{"compound": "amorphous hydrogenated silicon carbonitride (a-SiCN:H) containing 39 at.% hydrogen (Si36N22C28H54 model)", "system": "reaction Si-CH3 + HBr → Si-Br + CH4 of one molecule with one Si-CH3 bond, single typical site: bond length 1.86 Å, Si under attack with 2 N and 2 C neighbors, departing C with 3 H and 1 Si neighbors and angles to the bond of 110°, 110° and 113°", "method": "transition-state theory on r²SCAN+rVV10", "remark": "not checked against measurements; the glass is a bond-switching model; the highest of 2 saddles; no tunnelling or back reaction", "log10 of the prefactor in s⁻¹ (including the zero-point term, 900 °C)": 12.6}